With PBEsol on HSE06 geometries, we obtain for Al on Si's site next to a vacancy of N in β-Si3N4 [P63/m] (charge +1, spin 1/2, on the N site with 3 Si at a mean 1.73 Å, about Cs symmetry, nucleus: N with 3 Si at 1.69 to 1.76 Å, 1.69 Å from the atom with the most spin, mean of 2 alike, the lower in isotropic coupling's size of 2 such) (remark: this charge is never the stable one) an isotropic ¹⁴N hfcc of 4.44 MHz, a nitrogen-14 anisotropic hyperfine parameter (A∥ − a)/2 of 1.41 MHz, an e²Qq/h (¹⁴N) of -2.12 MHz and a spin-up minus spin-down electron count in the atom's Voronoi cell of 0.027 electrons.